Calculated properties

crystal	symmetry	case	method	remark	result
InGaZnO4 (IGZO)	P2/m, no. 10	substitutional Se impurity at the O site (SeO), cation-ordered cell, O site with 1 Ga + 3 In neighbours and average bond length 2.15 Å, M = 0 μB at charge +4, M = 1 μB at charge +3	hybrid DFT (HSE06)	it has rearranged away from the named sites; one charge is never the lowest (negative U); an unsure charge correction; from an extrapolated curve; such values missed their lab check	relaxation energy (charge +3, from the geometry of charge +4) 1.49 eV; Huang Rhys factor (charge +3, from the geometry of charge +4) 62
OH-terminated amorphous SiO2 (4.1 OH nm⁻²)	-	reaction O-[C3H9Si]* + InMe3 → O-InMe2* + [C3H9Si]Me (InMe3 = trimethylindium) at a full inhibitor layer of (dimethylamino)trimethylsilane (bound by SiMe3(NMe2) + H* → SiC3H9* + C2H7N; 2.8 per nm²), less one molecule per cell,, 1.45 nm² of surface per supercell	r²SCAN+rVV10	not checked against measurements; one patch of a glass that a learned potential made; the slab has a lower form	transition-state energy (relative to the separated reactants) 1.41 eV; activation barrier (from the adsorbed state) 2.13 eV; reaction energy (from the separated reactants to the adsorbed products) -0.48 eV; reaction energy (from the separated reactants to the separated products) 0.06 eV